First-principles data

When orthorhombic scandium ruthenium carbide Sc3RuC4 [Immm] is calculated with DFT (PBE), the magnetization M is 0.00 μB/atom.
We ran HSE06 hybrid DFT on tetragonal magnesium beryllium fluoride MgBeF4 [I-4] and found that its calculated direct gap Eg^dir is 9.26 eV.
When tetragonal chromium rhenium oxide CrReO5 [P4/n] is calculated with r2SCAN meta-GGA, the magnetization M is 0.00 μB/atom.
We ran r2SCAN meta-GGA on trigonal BaGeOsO6 [P312] and found that its crystal density is 6.29 g/cm³, its energy above the convex hull of competing phases is 8 meV per atom and its E_coh per atom is 5.33 eV/atom.
When Ta2RhB2 [P4/mbm] (no spin) is calculated with DFT (PBE), the volume per atom is 12.0 A^3/atom.
We ran r2SCAN meta-GGA on Li4HfO3F2 [Immm] and found that its formation energy per atom is -3.05 eV/atom.
We ran r2SCAN+U+rVV10 on triclinic sodium iron oxide Na2Fe3O6 [P-1] and found that its volume per atom is 11.4 A^3/atom.
We ran rev-vdW-DF2 on tetragonal lanthanum ruthenium silicide LaRuSi [P4/nmm] and found that its magnetization M is 0.00 μB/atom.
When monoclinic tungsten rhenium oxide WReO4 [P21] is calculated with r2SCAN meta-GGA, the maximum local moment m_max is 0.36 Bohr magnetons, the μ0M is 0.00 T, the magnitude of the spin polarisation of the Fermi-level density of states is 0.0 % and the min(E_non-FM) − EFM is -24 meV per magnetic atom.
We ran r2SCAN meta-GGA on cubic nickel beryllium silicide NiBeSi [F-43m] and found that its crystal density is 4.50 g/cm³, its energy above the convex hull of competing phases is 157 meV per atom, its E_coh per atom is 4.62 eV/atom and its DOS at the Fermi level is 0.38 per eV per atom.
We ran r2SCAN meta-GGA on Mn3P2 [P-4m2] and found that its calculated VBM–CBM gap is 0.13 eV.
We ran r2SCAN+rVV10 on orthorhombic NIO3 [Pnma] and found that its volume per atom is 17.2 A^3/atom.
When tetragonal intermetallic Y2PdPt5 [P4/mmm] is calculated with DFT (PBE), the magnetization M is 0.00 μB/atom.
When tetragonal V4FeB2P [I4/mcm] is calculated with r2SCAN meta-GGA, the crystal density is 6.16 g/cm³, the energy above the convex hull of competing phases is 25 meV per atom, the E_coh per atom is 5.69 eV/atom and the DOS at the Fermi level is 0.59 per eV per atom.
When cubic Cs2LuIO6 [Fm-3m] is calculated with r2SCAN+rVV10, the formation energy per atom is -1.76 eV/atom.
We ran DFT (PBE) on monoclinic BPO3F2 [Cc] and found that its volume per atom is 12.8 A^3/atom.
When cubic lutetium iron carbide Lu4FeC3 [Pm-3m] is calculated with r2SCAN meta-GGA, the volume per atom is 15.9 A^3/atom.
When tetragonal lead gold sulfide PbAu2S2 [P41212] is calculated with HSE06 hybrid DFT, the calculated direct gap Eg^dir is 2.18 eV.
We ran a study of an altermagnet's splitting in HSE06 (with r2SCAN+U's k-mesh correction) on orthorhombic copper nickel chloride CuNiCl3 [Cmc21] (remark: from a coarse k-mesh) and found that its average altermagnetic spin splitting (HSE06) is 0.008 eV.
We ran r2SCAN meta-GGA on triclinic Al2SiO5 [P-1] and found that its shear modulus is 115.6 GPa and its elastic modulus is 282 GPa. When Al2SiO5 (sillimanite, Pnma) is measured, the shear modulus is 95.1 GPa (single crystal, Voigt average of single-crystal stiffnesses, Brillouin scattering) and the Young's modulus is 235.9 GPa.
We ran an independent-particle absorption spectrum (r2SCAN+rVV10, shifted to G0W0's gap) on ZnSc2S4 [Fd-3m] (gap: G0W0, wavelength: 480, thickness: 500) and found that its calculated absorption onset offset E_onset − Eg is 1.06 eV, its 480 nm refractive index is 2.70 and its birefringence at a wavelength of 480 nm is 0.000.
When trigonal intermetallic LiSc4Sn3 [P-31m] is calculated with DFT (PBE), the crystal density is 4.92 g/cm³, the E_coh per atom is 4.04 eV/atom and the DOS at the Fermi level is 0.58 per eV per atom.
When AgZnBS3 [C2221] is calculated with r2SCANh, the calculated direct gap Eg^dir is 3.38 eV, the crystal density is 4.50 g/cm³ and the energy above the convex hull of competing phases is 42 meV per atom.
We ran r2SCAN+rVV10 on TiI2F2 [R3] and found that its formation energy per atom is -2.27 eV/atom.